compound & space group & functional & ΔEf [eV per atom] \\
\hline
Ta2Ac5O12 & C2/m, No. 12 & DFT (r2SCAN) & -3.52 \\